Simulation summary

## AlH(CH₃)₂ adsorbate on the aluminum-terminated (001) face of θ-CuAl₂
r2SCAN+rVV10//rev-vdW-DF2 results
remark: the same calculation in rev-vdW-DF2 missed its lab check on binding energies
ΔG of adsorption at 200 °C and a pressure of 10 Pa, harmonic adsorbate model: -0.41 eV
ΔG of adsorption at 300 °C and a pressure of 10 Pa, harmonic adsorbate model: -0.16 eV
ΔG of adsorption at 400 °C and a pressure of 10 Pa, harmonic adsorbate model: 0.10 eV

## Si₂Cl₆ on Si-terminated Mo₃Si(110)
rev-vdW-DF2 results
remark: this method missed its lab check on binding energies
ΔG of adsorption at 200 °C and a pressure of 10 Pa, harmonic adsorbate model: 0.68 eV
ΔG of adsorption at 300 °C and a pressure of 10 Pa, harmonic adsorbate model: 0.94 eV
ΔG of adsorption at 400 °C and a pressure of 10 Pa, harmonic adsorbate model: 1.20 eV

## [CH3][N]1[SiH]2[N]([CH3])[C]12[CH3] adsorbed on Co(0001)
rev-vdW-DF2 results
remark: this method missed its lab check on binding energies; some starts fell apart, so it may be short-lived
ΔG of adsorption at 200 °C and a pressure of 10 Pa, harmonic adsorbate model: -2.07 eV
ΔG of adsorption at 300 °C and a pressure of 10 Pa, harmonic adsorbate model: -1.79 eV
ΔG of adsorption at 400 °C and a pressure of 10 Pa, harmonic adsorbate model: -1.53 eV

## AlCl adsorbed on Ni(111)
RPBE//rev-vdW-DF2 results
remark: the same calculation in rev-vdW-DF2 missed its lab check on binding energies
ΔG of adsorption at 200 °C and a pressure of 10 Pa, harmonic adsorbate model: -1.33 eV
ΔG of adsorption at 300 °C and a pressure of 10 Pa, harmonic adsorbate model: -1.10 eV
ΔG of adsorption at 400 °C and a pressure of 10 Pa, harmonic adsorbate model: -0.87 eV